Q: What does GGA-PBEsol give for Zr5IrGa2 (space group I4/mmm, tetragonal)?
A: The density of states within about 0.4 eV of the Fermi level is 0.848 states/eV per atom.

Task: estimate the r2SCAN meta-GGA result for Sb substituting for Pb (site 3 of 4) in Pb4SnSe2Te3 (space group Fmm2) (1 in 12) (remark: doubtful).
Answer: substitution energy 1.8 eV